{"compound": "amorphous InGaZnO4 (cooled at 3 K/ps)", "system": "O atom (bonded to 3 Ga; 3.99 Å from the defect) at interstitial H (charge +1; as a hydroxyl; nearest metals Ga at 2.5 Å, Ga at 2.6 Å, In at 2.6 Å, In at 2.7 Å and In at 2.7 Å)", "method": "r2SCAN", "remark": "not checked against measurements; a learned potential made the glass; without the cell's charged background, about 0.2 eV higher per unit of positive charge; with the core hole its sign may differ", "initial-state contribution to the O 1s binding energy shift from the average over O atoms in the defect-free film [eV]": 0.41, "initial-state contribution to the O 1s binding energy shift, referenced to the same atom with no defect present [eV]": 0.07}